According to r²SCAN, WC-type VN (space group P-6m2) has a shear modulus of 279 GPa and a Young's modulus of 664 GPa. As measured, VN (Fm-3m) has a shear modulus of 159 GPa (isotropic average). As measured, VN (cubic, Fm-3m) has a Young's modulus of 380 GPa (298 K).
At the r²SCAN+rVV10 level, Zn₁₂Sn₅Si₇N₂₄ (space group P1, no. 1) shows a shear modulus of 96 GPa and a Young's modulus of 246 GPa.